Calculated properties

compound; space group; system; functional; remark; result; measured
SrAsP2; Cm, no. 8; -; WC; -; DOS near EF (about ±0.4 eV) 0.087 states/eV per atom; -
In3Ga5Sb8; Pmm2; neutral Ga-on-In antisite (site 3 of 3), 32-atom cell, from the pure elements; AM05; doubtful: it includes the strain energy of another functional's geometry; ΔEf -0.17 eV; -
AgNbO3; Pm-3m; -; evGW0@r²SCAN; -; theoretical E_gap 2.67 eV; AgNbO3 (phase not stated): band gap 2.86 eV
PtGaSi; -; thin (101)-oriented layer, slab thickness of about 10 Å, indexed in the ordered cell, Ga atoms nearest the surface replaced with In; MS-PBEl; -; theoretical E_gap 0.00 eV; -
ScZr2Zn6; -; (10-10) film, about 13 Å thick ({11-20} on the underlying hexagonal axes), with Mg for the outermost Zn; HISS; -; theoretical E_gap 0.00 eV; -
(110) Mn2IrAl surface; F-43m, no. 216; film thickness 4.1 Å; DFT (LDA); doubtful: it includes the strain energy of another functional's geometry; surface energy per unit area 2.40 J/m2; -
Sn4Ge2S3Te3; Pm, no. 6; arsenic-for-tellurium substitution (next to 6 Sn), 1 out of 6; DFT (r2SCAN); -; ΔE_sub 0.43 eV; -
(100) NiTi surface; Pnma, no. 62; film thickness 10.2 Å; hybrid DFT (HSE06); -; DOS near EF (about ±0.2 eV) 0.355 states/eV per atom; -
Ca3La5; P4/mmm, no. 123; neutral lanthanum vacancy (site 1 of 3), supercell of 32 atoms; MS-PBEl; -; DOS near EF (about ±0.4 eV) 1.366 states/eV per atom; -
Ti2MoPd; Fm-3m; -; DFT (LDA); -; theoretical E_gap 0.00 eV; -
Li2TlAsI6; R-3; (10-10) surface, 8.3 Å film; hybrid DFT (HSE06); -; surface energy per unit area 0.06 J/m2; -
Co3Ni4Al7; Pm, no. 6; -; DFT (LDA); -; DOS near EF (about ±0.4 eV) 0.546 states/eV per atom; -
Pd2GaS3; Cm, no. 8; -; rSCAN; -; DOS near EF (about ±0.4 eV) 0.300 states/eV per atom; -
C15 ThOs2; -; neutral thorium vacancy, supercell of 24 atoms; mBEEF; -; DOS near EF (about ±0.4 eV) 0.960 states/eV per atom; -
MgYNi4; F-43m, no. 216; neutral magnesium vacancy, supercell of 24 atoms; DFT-PBEsol; -; DOS near EF (about ±0.4 eV) 0.876 states/eV per atom; -
PtPd4Se8; R-3m, no. 166; -; MACE-MPA-0 (machine-learned potential); -; ΔEf -0.24 eV/atom; -
CsAuSe2S; C2/c, no. 15; -; DFT (r2SCAN); -; "theoretical largest spacing between adjacent energy levels near the Fermi level 1.701 eV; theoretical E_gap (HOMO-LUMO) 1.701 eV"; -
Cu2HgIn2S5; P1, no. 1; aluminum-for-indium substitution (site 1 of 2), 1 out of 8; hybrid DFT (HSE06); doubtful: it includes the strain energy of another functional's geometry; ΔE_sub -1.25 eV; -
La2Hf3O9; I23, no. 197; neutral oxygen vacancy (site 2 of 2), supercell of 28 atoms; hybrid DFT (HSE06); -; "mean outward NN displacement Δr around the defect 0.031 angstrom; displacement d_max of the most displaced host atom 0.056 angstrom"; -
CaOCl; C2/m, no. 12; -; HSE06+D3; -; atomic volume 19.9 Å3/atom; -
Sr2Rh5Zn5; Pmmm, no. 47; europium-for-strontium substitution (next to 12 Rh and 6 Zn), 1 out of 4; DFT (r2SCAN); -; ΔE_sub -0.36 eV; -
(100) Zn5S2SeTe2 surface; I-4m2, no. 119; film thickness 8.1 Å; hybrid DFT (HSE06); -; surface energy per unit area 0.30 J/m2; -
CrRh2; Cmcm; -; DFT-PBEsol; -; atomic volume 12.8 Å3/atom; -
TiPt2Zn2; C2/m; -; vdW-DF-C09; doubtful: it includes the strain energy of another functional's geometry; ΔEf -0.66 eV/atom; -